Calculated properties

| crystal | symmetry | case | method | computed band gap [eV] |
|---|---|---|---|---|
| AlBNP | P-6m2 | (0001) biaxial strain, ε = -0.8% | PBE+D3(BJ) | 0.59 |